{"compound": "WTa₈", "space_group": "I4/mmm", "method": "r²SCAN+rVV10, quasi-harmonic to first order", "mean linear thermal expansion at 300 K by r2SCAN [10⁻⁶/K]": 6.2, "mean linear thermal expansion from 300 to 1000 K by r2SCAN [10⁻⁶/K]": 6.4, "mean Grüneisen parameter at 300 K by r2SCAN": 1.68, "thermal pressure coefficient at 300 K by r2SCAN [MPa/K]": 3.94}
{"compound": "TiSiAs", "space_group": "P4/nmm", "method": "r²SCAN, quasi-harmonic to first order", "mean linear thermal expansion at 300 K by r2SCAN [10⁻⁶/K]": 10.2, "mean linear thermal expansion from 300 to 1000 K by r2SCAN [10⁻⁶/K]": 11.2, "mean Grüneisen parameter at 300 K by r2SCAN": 1.69, "thermal pressure coefficient at 300 K by r2SCAN [MPa/K]": 4.00, "thermal expansion along a at 300 K by r2SCAN [10⁻⁶/K]": 11.1, "thermal expansion along b at 300 K by r2SCAN [10⁻⁶/K]": 11.1}
{"compound": "PaLuO₄", "space_group": "I4₁/amd", "method": "r²SCAN, quasi-harmonic to first order", "mean linear thermal expansion at 300 K by r2SCAN [10⁻⁶/K]": 9.6, "mean linear thermal expansion from 300 to 1000 K by r2SCAN [10⁻⁶/K]": 10.7, "mean Grüneisen parameter at 300 K by r2SCAN": 2.30, "thermal pressure coefficient at 300 K by r2SCAN [MPa/K]": 6.07}
{"compound": "W₈Ca₇BaO₃₂", "space_group": "P-4", "method": "r²SCAN, quasi-harmonic to first order", "mean linear thermal expansion at 300 K by r2SCAN [10⁻⁶/K]": 13.0, "mean linear thermal expansion from 300 to 1000 K by r2SCAN [10⁻⁶/K]": 14.2, "mean Grüneisen parameter at 300 K by r2SCAN": 1.28, "thermal pressure coefficient at 300 K by r2SCAN [MPa/K]": 2.97}